We ran r2SCAN+rVV10 with HSE06 band edges on orthorhombic AgCuS(010) with a fluorite-type NiSi2(110) overlayer (remark: this method failed a lab check: a barrier's change between two metals on one substrate) and found that its electron barrier is 0.61 eV and its hole barrier is 0.52 eV.